Compound & Symmetry & Theory & Result \\
\hline
orthorhombic ScRu2SiC & Cmcm & r²SCAN & Im ε_inter at ħω = 3 eV 13; Im ε_inter at ħω = 5 eV 11 \\
rhombohedral YPdAuZn & R3m & r²SCAN & Im ε_inter at ħω = 0.5 eV 65; Im ε_inter at ħω = 0.75 eV 38; Im ε_inter at ħω = 1 eV 26; Im ε_inter at ħω = 1.25 eV 19; Im ε_inter at ħω = 1.5 eV 13; Im ε_inter at ħω = 2 eV 9.6 \\
orthorhombic BaGa2Al4 & Cmmm & r²SCAN & Im ε_inter at ħω = 3 eV 17; Im ε_inter at ħω = 5 eV 3.2 \\
monoclinic Sc4Pd2Ga5 & P2/m & r²SCAN & Im ε_inter at ħω = 3 eV 13; Im ε_inter at ħω = 5 eV 9.2 \\
orthorhombic Sc4SiCBi & Cmcm & r²SCAN & Im ε_inter at ħω = 0.5 eV 19; Im ε_inter at ħω = 0.75 eV 19; Im ε_inter at ħω = 1 eV 20; Im ε_inter at ħω = 1.25 eV 14; Im ε_inter at ħω = 1.5 eV 13; Im ε_inter at ħω = 2 eV 15 \\
tetragonal Pd12Cu3Sn & P4/mmm & r²SCAN & Im ε_inter at ħω = 3 eV 9.8; Im ε_inter at ħω = 5 eV 6.1 \\
orthorhombic SrMg2Ir & Cmcm & r²SCAN & Im ε_inter at ħω = 3 eV 10; Im ε_inter at ħω = 5 eV 3.1 \\
HfV6P4 & P-6m2 & r²SCAN & Im ε_inter at ħω = 0.5 eV 49; Im ε_inter at ħω = 0.75 eV 52; Im ε_inter at ħω = 1 eV 56; Im ε_inter at ħω = 1.25 eV 36; Im ε_inter at ħω = 1.5 eV 27; Im ε_inter at ħω = 2 eV 26 \\
orthorhombic LaSc2Zr & Pmmm & r²SCAN & Im ε_inter at ħω = 0.5 eV 91; Im ε_inter at ħω = 0.75 eV 49; Im ε_inter at ħω = 1 eV 40; Im ε_inter at ħω = 1.25 eV 33; Im ε_inter at ħω = 1.5 eV 26; Im ε_inter at ħω = 2 eV 17 \\
orthorhombic Sr2Pd4Sb3 & Cmce & r²SCAN & Im ε_inter at ħω = 3 eV 10; Im ε_inter at ħω = 5 eV 7.1 \\
Rh2CuSn2 & Pmma & r²SCAN & Im ε_inter at ħω = 0.5 eV 54; Im ε_inter at ħω = 0.75 eV 32; Im ε_inter at ħω = 1 eV 23; Im ε_inter at ħω = 1.25 eV 19; Im ε_inter at ħω = 1.5 eV 14; Im ε_inter at ħω = 2 eV 11 \\
cubic GdCu & Pm-3m & r²SCAN & Im ε_inter at ħω = 0.5 eV 23; Im ε_inter at ħω = 0.75 eV 34; Im ε_inter at ħω = 1 eV 44; Im ε_inter at ħω = 1.25 eV 25; Im ε_inter at ħω = 1.5 eV 15; Im ε_inter at ħω = 2 eV 7.9 \\
Sc8GeAs3Te4 & R-3m & r²SCAN & Im ε_inter at ħω = 0.5 eV 1.1; Im ε_inter at ħω = 0.75 eV 1.1; Im ε_inter at ħω = 1 eV 2.5; Im ε_inter at ħω = 1.25 eV 8.3; Im ε_inter at ħω = 1.5 eV 9.9; Im ε_inter at ħω = 2 eV 10 \\
ScPtZn4 & Pmma & r²SCAN & Im ε_inter at ħω = 0.5 eV 69; Im ε_inter at ħω = 0.75 eV 47; Im ε_inter at ħω = 1 eV 35; Im ε_inter at ħω = 1.25 eV 27; Im ε_inter at ħω = 1.5 eV 24; Im ε_inter at ħω = 2 eV 20 \\
Ti4CrIn3 & P4/mmm & r²SCAN & Im ε_inter at ħω = 0.5 eV 40; Im ε_inter at ħω = 0.75 eV 31; Im ε_inter at ħω = 1 eV 26; Im ε_inter at ħω = 1.25 eV 26; Im ε_inter at ħω = 1.5 eV 28; Im ε_inter at ħω = 2 eV 20 \\
Li4Ir2GaSi & P-4m2 & r²SCAN & Im ε_inter at ħω = 3 eV 9.6; Im ε_inter at ħω = 5 eV 3.1 \\
monoclinic CaAu2In2 & P2_1/m & r²SCAN & Im ε_inter at ħω = 3 eV 9.4; Im ε_inter at ħω = 5 eV 4.0 \\
orthorhombic Rh4CuGa3 & Pmmm & r²SCAN & Im ε_inter at ħω = 0.5 eV 44; Im ε_inter at ħω = 0.75 eV 30; Im ε_inter at ħω = 1 eV 27; Im ε_inter at ħω = 1.25 eV 24; Im ε_inter at ħω = 1.5 eV 24; Im ε_inter at ħω = 2 eV 20 \\
tetragonal Zr5Hg3 & P4/mmm & r²SCAN & Im ε_inter at ħω = 3 eV 15; Im ε_inter at ħω = 5 eV 8.4 \\
orthorhombic Cu2GaS3 & Imm2 & r²SCAN & Im ε_inter at ħω = 3 eV 0.94; Im ε_inter at ħω = 5 eV 6.2 \\
rhombohedral LaSc2Ag2In2 & R-3m & r²SCAN & Im ε_inter at ħω = 3 eV 10; Im ε_inter at ħω = 5 eV 6.1 \\
orthorhombic NiAsSe & Pca2_1 & r²SCAN & Im ε_inter at ħω = 0.5 eV 53; Im ε_inter at ħω = 0.75 eV 14; Im ε_inter at ħω = 1 eV 16; Im ε_inter at ħω = 1.25 eV 19; Im ε_inter at ħω = 1.5 eV 19; Im ε_inter at ħω = 2 eV 20 \\
tetragonal Ba2CaAu4Ge3 & P-4m2 & r²SCAN & Im ε_inter at ħω = 0.5 eV 57; Im ε_inter at ħω = 0.75 eV 39; Im ε_inter at ħω = 1 eV 25; Im ε_inter at ħω = 1.25 eV 17; Im ε_inter at ħω = 1.5 eV 14; Im ε_inter at ħω = 2 eV 20 \\
monoclinic Ba2GaBiP & P2_1/m & r²SCAN+rVV10 & Im ε_inter at ħω = 3 eV 9.0; Im ε_inter at ħω = 5 eV 7.3 \\
Pd9InSb2 & P4/mmm & r²SCAN & Im ε_inter at ħω = 0.5 eV 37; Im ε_inter at ħω = 0.75 eV 34; Im ε_inter at ħω = 1 eV 47; Im ε_inter at ħω = 1.25 eV 50; Im ε_inter at ħω = 1.5 eV 45; Im ε_inter at ħω = 2 eV 31 \\
monoclinic Au3Al & C2/m & r²SCAN & Im ε_inter at ħω = 0.5 eV 40; Im ε_inter at ħω = 0.75 eV 33; Im ε_inter at ħω = 1 eV 47; Im ε_inter at ħω = 1.25 eV 27; Im ε_inter at ħω = 1.5 eV 19; Im ε_inter at ħω = 2 eV 13 \\
Y2Ga2Sn & Cmmm & r²SCAN & Im ε_inter at ħω = 0.5 eV 41; Im ε_inter at ħω = 0.75 eV 33; Im ε_inter at ħω = 1 eV 33; Im ε_inter at ħω = 1.25 eV 35; Im ε_inter at ħω = 1.5 eV 30; Im ε_inter at ħω = 2 eV 19 \\
hexagonal YbMg2Cu9 & P6_3/mmc & r²SCAN & Im ε_inter at ħω = 3 eV 7.2; Im ε_inter at ħω = 5 eV 4.6 \\
orthorhombic Sc3HfBi4 & Cmmm & r²SCAN+rVV10 & Im ε_inter at ħω = 3 eV 17; Im ε_inter at ħω = 5 eV 8.1 \\
monoclinic Ca2Cu2Ge & C2/c & r²SCAN & Im ε_inter at ħω = 3 eV 8.2; Im ε_inter at ħω = 5 eV 5.8 \\
Sr2PdAg3Sn4 & P-4m2 & r²SCAN & Im ε_inter at ħω = 3 eV 9.9; Im ε_inter at ħω = 5 eV 5.1 \\
CaAu2Ga2 & P4/nmm & r²SCAN & Im ε_inter at ħω = 3 eV 5.1; Im ε_inter at ħω = 5 eV 5.7 \\